Computed values

Within optB88-vdW, Ti2NbTe2Se4 (C2/m) (remark: doubtful: it includes the strain energy of another functional's geometry) is found to have a mixing enthalpy with respect to C2/m NbTi2Te6 and C2/m NbTi2Se6 of -5.746 meV atom⁻¹.